DFT results

Q: What does HSE give for SrRh₂GeP (I4mm)?
A: The mean atomic volume is 17.9 Å³/atom.

Task: estimate the HSE result for Hf₆Nb₂CrIn₃ (Cmmm).
Answer: mean atomic volume 20.4 Å³/atom

Task: estimate the GGA-PBEsol result for Al2STeSe (Cc).
Answer: mean atomic volume 26.0 Å³/atom

Task: estimate the r²SCAN result for PtRhCu₂ (Cmmm).
Answer: mean atomic volume 13.1 Å³/atom

Q: What does GGA-PBEsol give for barium orthogermanate (I4/mmm)?
A: The mean atomic volume is 14.6 Å³/atom.

Q: What does HSE give for Pb₃CdS₂Se₂ (R3m)?
A: The mean atomic volume is 26.2 Å³/atom.

Task: estimate the HSE result for Cs₂Li₂SSe (P4mm).
Answer: mean atomic volume 27.7 Å³/atom

Q: What does GGA-PBEsol give for Sn3SiO8 (P-4m2) (at 2.5 GPa)?
A: The mean atomic volume is 12.3 Å³/atom.